Computed values

| Crystal | Symmetry | Case | Method | Result |
|---|---|---|---|---|
| TaMnB2 | Amm2 | +0.75% biaxial strain in the (010) plane | DFT (PBEsol) | longest B–neighbour distance in the first coordination sphere 1.806 Å; lattice strain perpendicular to the (010) planes -0.564 % |
| beta-MoB | - | - | DFT (r2SCAN) | longest B–neighbour distance in the first coordination sphere 1.846 Å |